DFT results

With DFT-r2SCAN, we obtain for Ca2Fe2N3 (C2/m, no. 12) an energy of formation of -0.73 eV/atom.
With DFT-r2SCAN, we obtain for Ti5O7 (C2/m, no. 12) a volume of 10.1 Å³/atom.
With r2SCAN+U+rVV10, we obtain for NaCo2O4 (201) (P21/m, no. 11) a surface energy of 1.28 J/m2.
Calculations on KSr2La2BiCu3O10 (P-1, no. 2) with DFT-r2SCAN yield an energy of formation of -2.17 eV/atom.
With r2SCAN+U, we obtain for PrBi8Fe7(BO3)16 (R-3, no. 148) a shear modulus of 60 GPa and a Young's modulus of 159 GPa.
Calculations on MoSeS (Pmma, no. 51) with DFT-r2SCAN yield a net moment of 0.00 μB/atom.
Calculations on HfC (P63/mmc, no. 194) with r2SCAN, harmonic yield a lowest optical phonon at Γ (negative if imaginary) by r2SCAN of 69 cm⁻¹, a highest phonon at Γ without the LO shift by r2SCAN of 705 cm⁻¹, a lowest phonon among the waves that double the cell (negative if imaginary) by r2SCAN of 37 cm⁻¹, a most imaginary phonon (negative, or 0 if there is none) by r2SCAN of 0 cm⁻¹, a top of the phonon spectrum by r2SCAN of 705 cm⁻¹ and a mean phonon frequency by r2SCAN of 358 cm⁻¹.
With DFT-HSE06, we obtain for Bi2Zn2Sb4Te4Se3S4 (P-3m1, no. 164) a calculated least direct gap of 0.71 eV and a calculated band gap with spin-orbit coupling of 0.24 eV.
With r2SCAN+rVV10, we obtain for Ba2PdHO2 (110) (Immm, no. 71) a work function of 2.07 eV.
With DFT-r2SCAN, we obtain for BiCuOSe (P4/nmm) a volume of 17.3 Å³/atom.
With r2SCANh, we obtain for Sn6Ge16IrSbO48 (P1) a net moment of 0.00 μB/atom.
With DFT-PBEsol, we obtain for Cs2Pd3S4 (Fmmm) a net moment of 0.00 μB/atom.
Calculations on CuAlSi2P4 (I-4) with DFT-HSE06 yield a net moment of 0.00 μB/atom.
Calculations on Ca7CuAl17Se32 (P1) with DFT-r2SCAN yield an energy of formation of -1.29 eV/atom.
With r2SCAN+rVV10, we obtain for ordered In0.75Ga0.25N (I-42m, no. 121) a volume of 14.3 Å³/atom.
Calculations on NaAg3Ge2O6 (C2/m, no. 12) with DFT-r2SCAN yield a net moment of 0.00 μB/atom.
With DFT-r2SCAN, we obtain for Sr16Hf7PoO32 (P2/m) a net moment of 0.00 μB/atom.
Calculations on La4Ni3 (I-43d, no. 220) with DFT-PBEsol yield a shear modulus of 4 GPa and a Young's modulus of 13 GPa.
Calculations on Ni7O8 (Fm-3m, no. 225) with r2SCAN+U yield an energy of formation of -1.17 eV/atom.
With r2SCAN+rVV10, we obtain for Ag2Pt3HfSe6 (0001) (P-3m1, no. 164) a surface energy of 0.54 J/m2.
When LaScO3 (Pnma) is measured, the density is 5.786 g/cm³ (perovskite, from unit-cell volume). With DFT-PBEsol, we obtain for orthorhombic LaScO3 (Pnma) a density of 5.89 g/cm³ and an energy above competing phases of -53 meV/atom.
Calculations on Ba12V4O19 (C2/m) with DFT-r2SCAN (remark: the magnetic order is undecided) yield a net moment of 0.11 μB/atom.
With DFT-r2SCAN, we obtain for LiCu4Mg5(SO4)5F5 (P-1) a shear modulus of 32 GPa and a Young's modulus of 81 GPa.
With DFT-r2SCAN, we obtain for Mn3Al2B2 (Cmmm, no. 65) a bulk modulus of 119 GPa.
Calculations on PrNiAs2 (P21/m, no. 11) with DFT-r2SCAN (remark: 4f moments left out) yield a net moment of 0.00 μB/atom.
With DFT-r2SCAN, we obtain for Ti3IrO (Cmcm, no. 63) a shear modulus of 95 GPa and a Young's modulus of 248 GPa.
Calculations on Y12Nb3MoO27N (1-10) (P1, no. 1) with DFT-r2SCAN (remark: may be polar) yield a surface energy of 1.11 J/m2.
With DFT-r2SCAN, we obtain for Ni3Al2Si3 (011) (Pmmn, no. 59) (no spin) a surface energy of 1.62 J/m2.
Calculations on LaN2 (111) (C2/c, no. 15) with DFT-r2SCAN yield an adsorption energy of whole H2 in r2SCAN of -0.13 eV.
With r2SCAN+rVV10, we obtain for Cs6Pb5GaBr18 (P-1, no. 2) a density of 4.82 g/cm³, an energy above competing phases of 43 meV/atom and a cohesive energy of 3.10 eV/atom.
Calculations on Ra4TiO6 (I4/mmm, no. 139) with r2SCANh yield a net moment of 0.00 μB/atom.
Calculations on CdIn4P4S (11-20) (R3m, no. 160) with r2SCAN+rVV10 yield an ionization energy of 5.49 eV.